HSE run on wurtzite aluminum nitride, Be_Al-V_Al, charge -1, spin 3/2, about Cs symmetry, nucleus: N with 1 Be at 1.76 Å and 2 Al at 1.87 Å, with the most spin (remark: a state with opposed spins is lower; the ground state is unsure) finished: ¹⁴N principal hyperfine coupling constant (smallest in magnitude) = -3.55 MHz, intermediate-magnitude principal value of the ¹⁴N hyperfine tensor = -3.58 MHz, largest-magnitude principal component of the nitrogen-14 hyperfine interaction = 32.3 MHz, core-polarization contribution to the ¹⁴N isotropic hyperfine coupling constant = -12.1 MHz